[r²SCAN] BaCaZrNbO6 (space group Amm2), 2 + 2 superlattice: mean Zr–neighbor distance (6 nearest neighbors) = 2.073 Å
[r²SCAN] Zr2Hf2CN3 (space group C2/m, No. 12), (2+2) SL (remark: doubtful: the cells may differ in a second way, such as a distortion that only some of them made, so their differences needn't come from the stated change): mean Zr–neighbor distance (6 nearest neighbors) = 2.305 Å, mean Hf–neighbor distance (6 nearest neighbors) = 2.278 Å
[PBE+D3(BJ)] ZrSeTe (space group C2/m, No. 12): mean Zr–neighbor distance (6 nearest neighbors) = 2.787 Å
[r²SCAN] Zr4CN3 (space group C2/m): mean Zr–neighbor distance (6 nearest neighbors) = 2.310 Å